Computed values

formula	symmetry	case	method	remark	effective activation energy for Ni vacancy-mediated diffusion along the a axis at 300 °C (formation + migration) [eV]	total effective activation energy Q$_a$ for diffusion parallel to the a axis by the Ni antisite/vacancy defect pair at 300 °C, sum of formation and migration terms [eV]	total effective activation energy Q$_a$ for diffusion parallel to the a axis by the Si antisite/vacancy defect pair at 300 °C, sum of formation and migration terms [eV]
NiSi	Pnma	0.2 at.% excess Ni	RPBE + dilute-defect thermodynamics	the same calculation in r2SCAN missed its lab check on diffusion in compounds; a lower path may exist	4.26	1.99	7.61